Calculated properties

According to r2SCAN+rVV10, Au (111)/ScN (001) (remark: this method failed its lab check) has a reversible work per unit area to separate the interface into two free surfaces of 1.15 J m-2 and a metal–substrate work of adhesion Wa (not exceeding 2σ_metal) of 1.15 J m-2.
According to r2SCAN+rVV10, the YCu5 (0001)/PbS (111) interface (remark: this method failed a lab check: work of separation) has a work per unit area to separate the interface into two free surfaces of 1.59 J m-2.
According to r2SCAN+rVV10, the HfSe3 (001)/InTaO4 (110) interface has a work per unit area to separate the interface into two free surfaces of 0.43 J m-2, a minimum interfacial distance of 3.16 Å and a dipole potential step across the interface of -0.77 eV.
At the r2SCAN+rVV10 level, the LaMg2 (100)/MnGa (001) interface shows a work per unit area to separate the interface into two free surfaces of 2.29 J m-2 and a minimum interfacial distance of 2.65 Å.
According to r2SCAN+rVV10, the AgAlTe2 (110)/In6S7 (001) interface has a work per unit area to separate the interface into two free surfaces of 0.36 J m-2, a minimum interfacial distance of 2.27 Å and a dipole potential step across the interface of 0.04 eV.
According to r2SCAN+rVV10, the PrOI (001)/SrO (100) interface has a work per unit area to separate the interface into two free surfaces of 0.25 J m-2, a minimum interfacial distance of 3.62 Å and a dipole potential step across the interface of -0.02 eV.
At the r2SCAN+rVV10 level, Au (001)/Ta2B (101) shows a reversible work per unit area to separate the interface into two free surfaces of 3.73 J m-2, a metal–substrate work of adhesion Wa (not exceeding 2σ_metal) of 2.79 J m-2, a contact angle θ of 0 deg and a film–substrate separation of 1.82 Å.
At the r2SCAN+rVV10 level, Im-3m Mo(100) on Ia-3 Lu2O3(100) (remark: this method failed a lab check: work of separation) shows a work per unit area to separate the interface into two free surfaces of 2.16 J m-2.